diamond cubic Si (space group Fd-3m), Sc at an interstitial site, charge +1, spin 1, about C3v symmetry, nucleus: Si with 4 Si at 2.31 to 2.44 Å and 1 Sc at 2.55 Å, 2.55 Å from the atom with the most spin
functional: r2SCAN on HSE06 geometries
remark: the ground state is unsure
net spin on the atom (in its Voronoi cell): 0.049 electrons

4H-SiC, P–vacancy complex (P_C–Vac_C), 4H polytype, charge +2, spin 1/2, on the quasi-cubic site of C and the quasi-cubic site of C, about C1 symmetry, nucleus: Si with 2 C at 1.87 Å, 1 P at 2.21 Å and 1 Si at 2.63 Å, 3.23 Å from the atom with the most spin
functional: HSE06
net spin on the atom (in its Voronoi cell): 0.127 electrons
net s spin on the atom (in its PAW sphere): 0.018 electrons
net p spin on the atom (in its PAW sphere): 0.036 electrons
net d spin on the atom (in its PAW sphere): 0.013 electrons

monoclinic HfO2, Ti at an interstitial site, charge +3, spin 1/2, about C1 symmetry, nucleus: Hf with 7 O at 1.99 to 2.34 Å and 1 Ti at 2.57 Å, 2.57 Å from the atom with the most spin
functional: PBEsol on HSE06 geometries
net spin on the atom (in its Voronoi cell): 0.084 electrons

ordered Hf0.5Zr0.5O2 (space group Pc), Cu substituting for Hf, polar orthorhombic phase, Hf and Zr in alternate (001) planes, charge +1, spin 2, about C1 symmetry, nucleus: Hf with 7 O at 2.09 to 2.21 Å, 3.82 Å from the atom with the most spin
functional: PBEsol on HSE06 geometries
remark: this charge is never the stable one; a lower, rearranged state exists; not a gapped ground state in this method
net spin on the atom (in its Voronoi cell): -0.007 electrons

diamond-cubic Ge (space group Fd-3m), divacancy (V2) (Vac_Ge–Vac_Ge), at the measured lattice, charge -3, spin 1/2, about C1 symmetry, nucleus: Ge with 3 Ge at 2.49 to 2.53 Å, 4.29 Å from the atom with the most spin
functional: r2SCAN on HSE06 geometries
remark: probably depends on the cell's size; sensitive to the k-mesh
net spin on the atom (in its Voronoi cell): -0.009 electrons

alpha-quartz SiO2 (space group P3221), Mg substituting for Si, charge -1, spin 1/2, about C1 symmetry, nucleus: Si with 4 O at 1.57 to 1.64 Å, 3.99 Å from the atom with the most spin
functional: HSE06
remark: HSE06, which gave the structure, may spread the hole too far
net spin on the atom (in its Voronoi cell): 0.000 electrons
net s spin on the atom (in its PAW sphere): -0.001 electrons
net p spin on the atom (in its PAW sphere): -0.001 electrons
net d spin on the atom (in its PAW sphere): 0.002 electrons

zinc-blende SiGe (space group F-43m), B on Si's site next to a vacancy of Si, an ordered alloy, charge -1, spin 1, about Cs symmetry, nucleus: Si with 4 Ge at 2.40 to 2.42 Å, 4.44 Å from the atom with the most spin, mean of 2 alike
functional: r2SCAN on HSE06 geometries
net spin on the atom (in its Voronoi cell): 0.055 electrons

β-Si3N4, Ta at an interstitial site, charge 0, spin 1/2, about S6 symmetry, nucleus: Si with 4 N at 1.73 to 1.75 Å, 3.48 Å from the atom with the most spin, mean of 6 alike
functional: PBEsol on HSE06 geometries
net spin on the atom (in its Voronoi cell): 0.003 electrons